Simulation summary

Crystal  Case  Method  Remark  Areal density of O(film)–W(electrode) contacts [per nm²]  Minimum distance between O in the film and W in the electrode [Å]  Interatomic distance averaged over O(film)···W(electrode) contacts [Å]  Areal density of Zr(film)–W(electrode) contacts [per nm²]  Minimum distance between Zr in the film and W in the electrode [Å]  Interatomic distance averaged over Zr(film)···W(electrode) contacts [Å]
short-circuited W(110)/ZrO2(001)/W(110) capacitor with a polar Pca2_1 film  8 cation planes thick, bcc W strained to fit the film, abrupt single-domain model, polarization counted from cubic fluorite, with 1 O added for each outermost cation at its top interface, polarized toward the top interface, at the interface that the polarization points away from  r2SCAN+rVV10  not checked against measurements  17.5  2.04  2.16  28.8  2.98  3.44
short-circuited W(110)/Hf0.5Zr0.5O2(001)/W(110) capacitor with a polar Pca2_1 film  8 cation planes thick, ordered alloy, bcc W strained to fit the film, abrupt single-domain model, polarization counted from cubic fluorite, with Ta in place of the metal of the electrode's first plane at its top interface, polarized away from the top interface, at the interface that the polarization points toward  r2SCAN+rVV10  not checked against measurements  8.8  2.03  2.10  15.1  2.81  3.25